First-principles data

C11b Cr2Al (I4/mmm, No. 139), -1.6% biaxial strain in the (110) plane / DFT-r2SCAN / density of states within about 0.2 eV of the Fermi level: 0.772 states/eV per atom / mean Fermi velocity: 3.006 10⁵ m/s / energy relative to the unstrained cell: 8.214 meV/atom / mean in-plane stress, positive in tension: -6.753 GPa
W8Hg (I4/mmm, No. 139), on the lattice of Ta8Hg / DFT-r2SCAN / density of states within about 0.2 eV of the Fermi level: 0.792 states/eV per atom
RhIn2 (P4/mmm, No. 123) / DFT-HSE06 / density of states within about 0.2 eV of the Fermi level: 0.384 states/eV per atom / mean Fermi velocity: 9.074 10⁵ m/s / shear modulus (Hill average): 48.28 GPa / Young's modulus (Hill average): 126.2 GPa / elastic constant C11: 193.1 GPa / elastic constant C12: 38.46 GPa
Co3Ge (I4/mmm, No. 139) / r2SCAN+SOC / density of states within about 0.2 eV of the Fermi level: 1.405 states/eV per atom / largest spin moment on one atom: 1.624 μB / largest orbital moment on one atom, in size: 0.073 μB